{"formula": "rhombohedral Mo3AsP2", "sg": "R32, rhombohedral", "case": "ordered, space group R32, 42% unlike pairs", "xc": "DFT-PBEsol", "formation energy [eV/atom]": -0.6}
{"formula": "Pt2AuSn4", "sg": "R-3m", "xc": "OFR2", "formation energy [eV/atom]": -0.4}
{"formula": "tetragonal GeZr3O8", "sg": "P-4m2, tetragonal", "xc": "MACE-MPA-0 (machine-learned potential)", "formation energy [eV/atom]": -2.9}
{"formula": "trigonal NiCu3InBi", "sg": "P3m1, trigonal", "xc": "DFT (LDA)", "remark": "doubtful: it includes the strain energy of another functional's geometry", "formation energy [eV/atom]": 0.2}